Calculated properties

Compound; Symmetry; Case; Functional; Theoretical band gap [eV]; measured
Pt2Se3Te; P3m1; -; HSE06+D3(BJ); 0.00; -
NbTiC2; Pmmn; on the lattice of ZrTiC2; HSE06; 0.00; -
Rb2LiIrI4Br2; C2/m; -; evGW0@r2SCAN; 3.49; -
MnGaGe; P4/nmm; applied [110]–[001] shear of +2.25%; HSE12s; 0.00; -
InGa3AsSb3; P3m1; -; HSE06; 0.00; -
ordered Sc0.5Al0.5N; P4/mmm; +2.4% biaxial (001) strain at constant perpendicular cell length; PBEsol; 0.66; -
ZnCuSn2P3Sb; P1; -; r²SCAN; 0.00; -
CaSb2TiO6; R3; -; MS1; 3.23; -
Nb2CN; Imm2; -; HSE06; 0.00; -
CoAg3C6As6; P-31m; -; HSE06; 1.87; -
SrPbHf2O6; Imm2; -; HSE06; 4.63; -
MoPt2-type VPt2; -; -0.75% biaxial strain parallel to (010); HSE06; 0.00; -
ordered Mg0.5Cd0.5O; R3m; at a pressure of 2 GPa; GW (G0W0 from r2SCAN); 2.26; -
Cd5OTe4; I-4m2; -; PBEsol; 0.35; -
orthorhombic tridymite (SiO2); C222_1; +0.5% biaxial strain parallel to (001); TM; 5.50; unstrained SiO2 (amorphous): band gap 8.9 eV (approximate)
BaAu2BAs; I4mm; -; HSEsol; 0.00; -
SnGe5C2; R3m; +0.75% biaxial strain in the (0001) plane; TM; 0.00; -
TiAg3; P6_3/mmc; -2% biaxial strain parallel to (0001); HSE06; 0.00; -
NaLi2Zr3Rh3Sn3; Imm2; -; HSE06; 1.71; -
ordered Ga0.5Al0.5Sb; Pmn2_1; -; r²SCAN; 0.78; -
VWIrCu; Pmmm; -; HSE06; 0.00; -
ScZrRu2; Fm-3m; -; r²SCAN; 0.00; -
MgPdF6; Fm-3m; -; HLE17; 1.83; -
Al4BiAsSb2; R3m; -; LDA; 0.19; -
ordered Ta0.5Nb0.5As; Imm2; -; HSE06; 0.00; -
SiTe; Cmc21; -; LDA; 0.28; SiTe (amorphous): optical gap 1.24 eV (mobility edge to mobility edge transition, pump-probe reflectivity)
Zr2CoIr3In2; C222; +3% biaxial (010) strain at constant perpendicular cell length; HSEsol; 0.00; -
Sr4SbPBr2; I-4m2; at a pressure of 2 GPa; PBEsol; 0.72; -
Mg2HgZn2Te5; R3m; -; PBEsol+D3(BJ); 0.69; -
ordered Mg0.5Hg0.5O; R-3m; -; AM05; 1.99; -
Mg2CdZnSe4; Amm2; -; r²SCAN; 2.11; -
BaSn2O3; C2/c; applied [001]–[010] shear of +1.5%; r2SCAN+D3(BJ)-ATM; 1.35; -